When O diffusion in bulk hcp Ti is calculated with RPBE (remark: the same calculation in r2SCAN missed its lab check), the interstitial O migration barrier is 1.93 eV.